{"compound": "rutile titanium(IV) oxide", "system": "point defect Co_Ti, charge 0, spin 1/2, about C1 symmetry, nucleus: Co with 6 O at 1.85 to 1.91 Å, part of the defect and with the most spin", "method": "r2SCAN on HSE06 geometries", "remark": "transition-metal guests' couplings missed their lab check; a lower, rearranged state exists; the orbital term is left out, and may be large; in a test radical the isotropic part was over 25% off the all-electron value", "isotropic ⁵⁹Co hyperfine coupling a [MHz]": -103, "axial ⁵⁹Co hyperfine coupling b (A∥ = a + 2b) [MHz]": -87.0}